Computed values

We ran PBEsol on monoclinic (P21/c) HfO2 with Er on 18.8% of the cation sites and compensating vacancies on 4.69% of the O sites (stress-free, one quasi-random Hf26Er6O61 cell) (remark: not checked against measurements) and found that its mean optical permittivity is 4.75.